Computed values

CdZn5S2O4 [P3m1] | LDA (remark: doubtful) | elastic constant C44 25.33 GPa | Poisson's ratio (Hill average) 0.370 | longitudinal speed of sound in a polycrystal 5.368 km/s | transverse speed of sound in a polycrystal 2.436 km/s | elastic Debye temperature 337.3 K
MgLaAuAl [F-43m] | revPBE | elastic constant C44 21.92 GPa | Poisson's ratio (Hill average) 0.360 | longitudinal speed of sound in a polycrystal 3.452 km/s | transverse speed of sound in a polycrystal 1.615 km/s | elastic Debye temperature 188.4 K
ZrWTe8 [P422] | PET-OMat-S (machine-learned potential) | elastic constant C44 10.08 GPa
IrRhZnGe [F-43m] | PBE | elastic constant C44 59.31 GPa | Poisson's ratio (Hill average) 0.397 | longitudinal speed of sound in a polycrystal 4.497 km/s | transverse speed of sound in a polycrystal 1.857 km/s | elastic Debye temperature 259.2 K